Computed values

harmonic transition-state theory on optB88-vdW//rev-vdW-DF2 gives the reaction SiH3N(CH3)2* → SiH2N(CH3)2* + H* on Si-terminated CoSi2(111) precovered with 3.6 N(CH3)2 per nm² (1.12 nm² cell) (remark: the same calculation in rev-vdW-DF2 missed its lab check on clean surfaces' barriers; may be too fast, as any rise to the separated fragments isn't counted) a log10 of the forward rate constant in s⁻¹ (200 °C) of 3.7, a log10 of the forward rate constant in s⁻¹ (300 °C) of 5.0, a log10 of the forward rate constant in s⁻¹ (400 °C) of 6.0 and a log10 of the reaction probability per collision from the gas (300 °C, if the layer doesn't block it) of -6.5.